Simulation summary

PBEsol run on rhombohedral InAu₃Sn₃ (R3̄, No. 148) finished: lowest zone-centre optic mode frequency (negative when imaginary) = 17.26 cm^-1
PBEsol run on monoclinic Mg₂CdZnSe₄ (Cm, No. 8), (010) facet, 10.4 Å thick finished: surface energy σ = 0.38 J/m2
PET-OMat-S+D3(BJ) (machine-learned potential) run on monoclinic SiS₂ (P2₁/c, No. 14), Pt_Si defect, 1 of 12 replaced finished: substitution energy = 3.50 eV
r²SCAN run on orthorhombic V₅Ni (Cmmm, No. 65) finished: enthalpy of formation = -0.07 eV per atom
HSE06 run on orthorhombic YSc₂N₃ (Cmcm, No. 63), As_N defect (next to 2 Sc and 3 Y), 1 of 18 replaced finished: unit-cell parameter a = 11.68 Å, b-axis length = 6.470 Å, lattice constant c = 4.839 Å, average of the 5 shortest interatomic distances from the doping site = 2.574 Å, ΔV/V (per-atom volumes) = 4.753 %
rev-vdW-DF2 run on monoclinic CrSb₃Se₄S₄ (C2/m, No. 12) finished: average volume per atom = 23.9 Å3/atom
r²SCAN run on NaCoF3 (Pnma), (001) surface, 10.7 Å film (remark: not the ground state) finished: surface energy σ = 0.62 J/m2
EAM (force field) run on hexagonal Ni₇Cu₂ (P6̄2m, No. 189), (101̄0) facet, 11.7 Å thick finished: surface energy σ = 2.81 J/m2
HSE03 run on triclinic ZrTaO₄ (P1̄, No. 2), vanadium on the zirconium site, 1 of 6 replaced (remark: doubtful) finished: total magnetic moment per cell = 1.356 Bohr magnetons
HSE06 run on hexagonal Y₅Ir₃ (P6₃/mcm, No. 193), Au_Ir defect, 1 of 12 replaced finished: substitution energy = 0.35 eV
PBEsol run on rhombohedral Hf₃C₂ (R3̄m, No. 166), (112̄0) facet, 8.2 Å thick finished: vacuum work function = 3.32 eV
HSE06 run on PdNi2Ge2 (Pm), (010) surface, 12.9 Å film finished: vacuum work function = 4.70 eV